First-principles data

A defect pair of a H interstitial defect and Hf-site La (Hᵢ–La_{Hf}) in monoclinic hafnium oxide (M_tot = 1 μ_B at q = +1, M_tot = 0 μ_B at q = 0, metastable state at q = 0) was studied in r2SCAN + one-dimensional multiphonon theory with HSE06 coupling (remark: one charge would lose its carrier to a band; the host also self-traps holes; from an extrapolated curve; such values missed their lab check badly, and real capture can be far faster), where its direct non-radiative multiphonon capture cross-section for holes at 300 K, defect initially in charge state 0 equals 1.5e-19 cm².
Mn on Hf's site in HfZrO4 [Pc] (net spin 4 μB at charge -1 and 5 μB at charge -2) was studied in r2SCAN + one-dimensional multiphonon theory with HSE06 coupling (remark: the host also self-traps holes; from an extrapolated curve; other routes probably dominate; depends on where the coupling is taken; such values missed their lab check badly, and real capture can be far faster), where its direct non-radiative multiphonon capture cross-section for holes at 300 K, defect initially in charge state -2 equals 2e-17 cm².
Within r2SCAN + one-dimensional multiphonon theory with HSE06 coupling, Sn on Si's site next to interstitial H in diamond cubic Si [Fd-3m] (net spin 1 μB at charge 0 and 0 μB at charge -1) (remark: one charge is never the lowest (negative U); from an extrapolated curve; other routes probably dominate; such values missed their lab check badly, and real capture can be far faster) is found to have a direct MPE electron capture cross section at 300 K (initial charge 0) of 4.7e-18 cm² and a direct non-radiative multiphonon capture cross-section for holes at 300 K, defect initially in charge state -1 of 8.2e-18 cm².
Within r2SCAN + one-dimensional multiphonon theory with HSE06 coupling, Bi on In's site in bixbyite In2O3 [Ia-3] (on the In site with 6 O neighbours at a mean 2.19 Å, net spin 1 μB at charge +1 and 0 μB at charge 0) (remark: the host also self-traps holes; such values missed their lab check badly, and real capture can be far faster) is found to have a direct non-radiative multiphonon capture cross-section for holes at 300 K, defect initially in charge state 0 of 6.3e-18 cm².
Within HISS + one-dimensional multiphonon theory with HSE06 coupling, Li on Zn's site next to a vacancy of In in InGaZnO4 [P2/m] (with its cations ordered, on the In site with 6 O neighbours at a mean 2.19 Å, net spin 1 μB at charge -1 and 2 μB at charge -2, in a metastable form at charge -1) (remark: may be a broken-symmetry spin state; one charge is never the lowest (negative U); the carrier changes its orbital on the way; from an extrapolated curve; near or past the s-wave limit, so it only shows fast capture; such values missed their lab check badly, and real capture can be far faster) is found to have a direct non-radiative multiphonon capture cross-section for holes at 300 K, defect initially in charge state -2 of 1.8e-12 cm².
A Ti interstitial defect (Tiᵢ) in wurtzite gallium nitride [P6₃mc, hexagonal] (N↑ − N↓ equivalent to 1 μB at q = +3 and 2 μB at q = +2) was studied in HSE06 + one-dimensional multiphonon theory (remark: one vibration describes it poorly; from an extrapolated curve; depends on where the coupling is taken; such values missed their lab check badly, and real capture can be far faster), where its direct MPE electron capture cross section at 300 K (initial charge +3) equals 7.7e-14 cm², its direct MPE electron capture cross section at 150 K (initial charge +3) equals 1.2e-13 cm², its direct MPE electron capture cross section at 450 K (initial charge +3) equals 5.9e-14 cm², its direct multiphonon rate coefficient for electron capture at T = 300 K into the defect with initial charge q = +3 equals 2e-06 cm³/s and its local Arrhenius activation energy of the electron-capture cross-section σn at about 300 K, trap charge +3 before capture equals -0.02 eV.
N-site P (P_{N}) in beta-silicon nitride (nitrogen site having 3 silicon neighbours, mean distance 1.74 Å, excess of spin-up over spin-down worth 1 μB at charge -1 and 0 μB at charge -2, charge -1 relaxed to a metastable form) was studied in HSE06 + one-dimensional multiphonon theory (remark: one charge is never the lowest (negative U); depends on where the coupling is taken; such values missed their lab check badly, and real capture can be far faster), where its direct MPE electron capture cross section at 300 K (initial charge -1) equals 9.8e-19 cm², its direct MPE electron capture cross section at 150 K (initial charge -1) equals 5.6e-20 cm², its direct MPE electron capture cross section at 450 K (initial charge -1) equals 5.6e-18 cm², its direct multiphonon rate coefficient for electron capture at T = 300 K into the defect with initial charge q = -1 equals 1.4e-11 cm³/s and its local Arrhenius activation energy of the electron-capture cross-section σn at about 300 K, trap charge -1 before capture equals 0.11 eV.
Within HSE06 + one-dimensional multiphonon theory, a vacancy of C next to a vacancy of C in 4H-SiC [P63mc] (on the hexagonal site of C and the quasi-cubic site of C, net spin 0 μB at charge +2 and 1 μB at charge +1) (remark: such values missed their lab check badly, and real capture can be far faster) is found to have a direct non-radiative multiphonon capture cross-section for holes at 300 K, defect initially in charge state +1 of 9.2e-20 cm², a direct non-radiative multiphonon capture cross-section for holes at 150 K, defect initially in charge state +1 of 8.3e-21 cm², a direct non-radiative multiphonon capture cross-section for holes at 450 K, defect initially in charge state +1 of 4.2e-19 cm², a direct multiphonon hole capture coefficient at 300 K for the defect in charge state +1 of 8.4e-13 cm³/s and an apparent activation energy Eσ for hole capture at charge +1, from the cross-section near 300 K of 0.09 eV.
O-site As (As_{O}) in monoclinic gallium oxide (oxygen site having 3 gallium neighbours, mean distance 1.87 Å, excess of spin-up over spin-down worth 0 μB at charge +1 and 1 μB at charge 0, charge 0 relaxed to a metastable form) was studied in HSE06 + one-dimensional multiphonon theory (remark: one charge is never the lowest (negative U); from an extrapolated curve; other routes probably dominate; such values missed their lab check badly, and real capture can be far faster), where its direct MPE electron capture cross section at 300 K (initial charge +1) equals 3.1e-19 cm², its direct MPE electron capture cross section at 150 K (initial charge +1) equals 7.2e-21 cm², its direct MPE electron capture cross section at 450 K (initial charge +1) equals 2.1e-18 cm², its direct multiphonon rate coefficient for electron capture at T = 300 K into the defect with initial charge q = +1 equals 7e-12 cm³/s and its local Arrhenius activation energy of the electron-capture cross-section σn at about 300 K, trap charge +1 before capture equals 0.14 eV.
P on O's site in α-Al2O3 [R-3c] (net spin 0 μB at charge +1 and 1 μB at charge 0) was studied in r2SCAN + one-dimensional multiphonon theory with HSE06 coupling (remark: a lower electronic state was found; from an extrapolated curve; other routes probably dominate; such values missed their lab check badly, and real capture can be far faster), where its direct MPE electron capture cross section at 300 K (initial charge +1) equals 3.6e-16 cm².
Within HSE06 + one-dimensional multiphonon theory, interstitial B in zinc-blende SiGe [F-43m] (an ordered alloy, net spin 0 μB at charge +1 and 1 μB at charge 0, in a metastable form at charge +1) (remark: one charge is never the lowest (negative U); from an extrapolated curve; such values missed their lab check badly, and real capture can be far faster) is found to have a direct non-radiative multiphonon capture cross-section for holes at 300 K, defect initially in charge state 0 of 7.5e-17 cm², a direct non-radiative multiphonon capture cross-section for holes at 150 K, defect initially in charge state 0 of 4.7e-18 cm², a direct non-radiative multiphonon capture cross-section for holes at 450 K, defect initially in charge state 0 of 2e-16 cm², a direct multiphonon hole capture coefficient at 300 K for the defect in charge state 0 of 1.3e-09 cm³/s and an apparent activation energy Eσ for hole capture at charge 0, from the cross-section near 300 K of 0.08 eV.
A defect pair of an As vacancy and Ga-site Si (V_{As}–Si_{Ga}) in zincblende gallium arsenide (N↑ − N↓ equivalent to 1 μB at q = +1 and 0 μB at q = 0) was studied in DD-r2SCAN + one-dimensional multiphonon theory with HSE06 coupling (remark: one charge is never the lowest (negative U); from an extrapolated curve; near or past the s-wave limit, so it only shows fast capture; such values missed their lab check badly, and real capture can be far faster), where its direct non-radiative multiphonon capture cross-section for holes at 300 K, defect initially in charge state 0 equals 6.5e-14 cm².
A H interstitial defect (Hᵢ) in hafnium silicate [I4₁/amd, tetragonal] (N↑ − N↓ equivalent to 0 μB at q = +1 and 1 μB at q = 0) was studied in r2SCAN + one-dimensional multiphonon theory with HSE06 coupling (remark: one charge is never the lowest (negative U); the carrier changes its orbital on the way; one vibration describes it poorly; from an extrapolated curve; other routes probably dominate; such values missed their lab check badly, and real capture can be far faster), where its direct MPE electron capture cross section at 300 K (initial charge +1) equals 2.8e-23 cm².
Within HISS + one-dimensional multiphonon theory with HSE06 coupling, a Ga antisite on the As site (Ga_{As}) in CuAu-type InGaAs₂ (N↑ − N↓ equivalent to 0 μB at q = 0 and 1 μB at q = -1) (remark: from an extrapolated curve; other routes probably dominate; such values missed their lab check badly, and real capture can be far faster) is found to have a direct non-radiative multiphonon capture cross-section for holes at 300 K, defect initially in charge state -1 of 4.4e-18 cm².
Within HISS + one-dimensional multiphonon theory with HSE06 coupling, a H interstitial defect (Hᵢ) in α-quartz silica [P3₂21, trigonal] (N↑ − N↓ equivalent to 1 μB at q = 0 and 0 μB at q = -1) (remark: one charge is never the lowest (negative U); one vibration describes it poorly; near or past the s-wave limit, so it only shows fast capture; depends on where the coupling is taken; such values missed their lab check badly, and real capture can be far faster) is found to have a direct MPE electron capture cross section at 300 K (initial charge 0) of 1.9e-14 cm².
Within HSE06 + one-dimensional multiphonon theory, Ti-site Ag (Ag_{Ti}) in rutile titanium dioxide (N↑ − N↓ equivalent to 0 μB at q = +1 and 1 μB at q = 0) (remark: the same atoms are lower as another defect; depends on the cell's size; from an extrapolated curve; other routes probably dominate; such values missed their lab check badly, and real capture can be far faster) is found to have a direct MPE electron capture cross section at 300 K (initial charge +1) of 1.1e-23 cm², a direct MPE electron capture cross section at 150 K (initial charge +1) of 1.3e-24 cm², a direct MPE electron capture cross section at 450 K (initial charge +1) of 1.1e-22 cm², a direct multiphonon rate coefficient for electron capture at T = 300 K into the defect with initial charge q = +1 of 1.4e-16 cm³/s and a local Arrhenius activation energy of the electron-capture cross-section σn at about 300 K, trap charge +1 before capture of 0.13 eV.
Within HSE06 + one-dimensional multiphonon theory, O-site Te (Te_{O}) in monoclinic zirconia (O site type: 4 × Zr at mean 2.21 Å, spin polarization 0 μB at q = +4 and 1 μB at q = +3) (remark: it has rearranged away from the named sites; one charge is never the lowest (negative U); an unsure charge correction; from an extrapolated curve; other routes probably dominate; such values missed their lab check badly, and real capture can be far faster) is found to have a direct MPE electron capture cross section at 300 K (initial charge +4) of 1.3e-15 cm², a direct MPE electron capture cross section at 150 K (initial charge +4) of 9.7e-16 cm², a direct MPE electron capture cross section at 450 K (initial charge +4) of 2.3e-15 cm², a direct multiphonon rate coefficient for electron capture at T = 300 K into the defect with initial charge q = +4 of 8.9e-09 cm³/s and a local Arrhenius activation energy of the electron-capture cross-section σn at about 300 K, trap charge +4 before capture of 0.03 eV.
Within HISS + one-dimensional multiphonon theory with HSE06 coupling, In-site Au (Au_{In}) in cubic indium phosphide [F-43m, cubic] (N↑ − N↓ equivalent to 1 μB at q = -1 and 0 μB at q = -2) (remark: other routes probably dominate; such values missed their lab check badly, and real capture can be far faster) is found to have a direct MPE electron capture cross section at 300 K (initial charge -1) of 2.1e-23 cm².
Within HSE06 + one-dimensional multiphonon theory, Zn-site Sn (Sn_{Zn}) in zincblende zinc sulfide [F-43m, cubic] (N↑ − N↓ equivalent to 1 μB at q = +1 and 0 μB at q = 0) (remark: other routes probably dominate; such values missed their lab check badly, and real capture can be far faster) is found to have a direct MPE electron capture cross section at 300 K (initial charge +1) of 2.3e-21 cm², a direct MPE electron capture cross section at 150 K (initial charge +1) of 1.2e-23 cm², a direct MPE electron capture cross section at 450 K (initial charge +1) of 8.6e-20 cm², a direct multiphonon rate coefficient for electron capture at T = 300 K into the defect with initial charge q = +1 of 6e-14 cm³/s and a local Arrhenius activation energy of the electron-capture cross-section σn at about 300 K, trap charge +1 before capture of 0.23 eV.
A N-vacancy complex (V_{Ge}–N_{Ge}) in diamond-cubic germanium (N↑ − N↓ equivalent to 1 μB at q = -2 and 0 μB at q = -3) was studied in HSE06 + one-dimensional multiphonon theory (remark: depends on the cell's size; such values missed their lab check badly, and real capture can be far faster), where its direct MPE electron capture cross section at 300 K (initial charge -2) equals 1.3e-16 cm², its direct MPE electron capture cross section at 150 K (initial charge -2) equals 6.1e-17 cm², its direct MPE electron capture cross section at 450 K (initial charge -2) equals 1.6e-16 cm², its direct multiphonon rate coefficient for electron capture at T = 300 K into the defect with initial charge q = -2 equals 3.3e-09 cm³/s and its local Arrhenius activation energy of the electron-capture cross-section σn at about 300 K, trap charge -2 before capture equals 0.02 eV.
Within r2SCAN + one-dimensional multiphonon theory with HSE06 coupling, an oxygen divacancy (V_{O}–V_{O}) in B4 zinc oxide (N↑ − N↓ equivalent to 0 μB at q = +2 and 1 μB at q = +1) (remark: one charge is never the lowest (negative U); from an extrapolated curve; near or past the s-wave limit, so it only shows fast capture; such values missed their lab check badly, and real capture can be far faster) is found to have a direct MPE electron capture cross section at 300 K (initial charge +2) of 7.2e-15 cm².
La-site Mn (Mn_{La}) in hexagonal lanthanum oxide [P-3m1, trigonal] (M_tot = 3 μ_B at q = +1, M_tot = 4 μ_B at q = 0, metastable state at q = 0) was studied in HISS + one-dimensional multiphonon theory with HSE06 coupling (remark: one charge is never the lowest (negative U); from an extrapolated curve; other routes probably dominate; such values missed their lab check badly, and real capture can be far faster), where its direct MPE electron capture cross section at 300 K (initial charge +1) equals 2.7e-23 cm².